DFT results

PBE+U predicts that F6 Li1 Ni3 O2 (P2_1/c) has a formation energy of -1.90 eV per atom. LDA predicts that Sc3Y2Al3N8 (Cm) (remark: doubtful: it includes the strain energy of another functional's geometry) has a formation energy of -1.85 eV per atom. PET-OMat-S+D3(BJ) (machine-learned potential) gives Mo3WS8 (Imm2) a formation energy of -1.00 eV per atom. MS2 gives ordered Hf0.5Ti0.5C (R-3m) (remark: doubtful: it includes the strain energy of another functional's geometry) a formation energy of -0.90 eV per atom. PBEsol gives rocksalt hafnium(III) nitride a formation energy of -1.95 eV per atom. Measurements on HfN (Fm-3m) find a formation enthalpy of -88.2 kcal/mol (B1, 298 K). rSCAN gives Ag1 Cu3 O2 (R-3m) (remark: doubtful: it includes the strain energy of another functional's geometry) a formation energy of -0.40 eV per atom. r2SCAN predicts that HfSi3C4 (P3m1) has a formation energy of -0.25 eV per atom. r2SCAN predicts that Pb2 Te3 Zn1 (I4/mmm) has a formation energy of -0.35 eV per atom. r2SCAN gives Lu1 O7 Si2 Ti1 (C2/c) a formation energy of -3.27 eV per atom. PET-OMAD-S (machine-learned potential) gives C2 Si1 Ta1 (P3m1) (P3m1 atomic arrangement with 38% mixed pairs) a formation energy of 0.04 eV per atom. PBEsol predicts that C1 Fe4 Ge1 Ti2 (R-3m) has a formation energy of -0.07 eV per atom. RPBE gives C1 Li4 O1 Te6 (P-62m) (remark: doubtful: it includes the strain energy of another functional's geometry) a formation energy of -0.23 eV per atom.